Simulation summary

Calculations on a two-atom system of uncharged Y and Xe in free space (lowest-energy state found, μ > 0 for Xe(δ+) polarity) with scalar-relativistic r2SCAN yield an electric dipole moment μ(r = 1.4 Å) of 0.19 D, an electric dipole moment μ(r = 1.5 Å) of -0.85 D, an electric dipole moment μ(r = 1.6 Å) of -0.89 D, an electric dipole moment μ(r = 1.8 Å) of -0.38 D, an electric dipole moment μ(r = 2 Å) of 0.61 D and an electric dipole moment μ(r = 2.2 Å) of 2.00 D.